Simulation summary

Compound  Space group  System  Theory  Result
orthorhombic Nb4VRu3  No. 65  -  PET-OMat-S (machine-learned potential)  volume 16.0 Å³ per atom
tetragonal BaPtAuAs2  No. 129  neutral N interstitial defect, 30-atom cell  SOGGA  density of states within about 0.4 eV of the Fermi level 0.344 states/eV per atom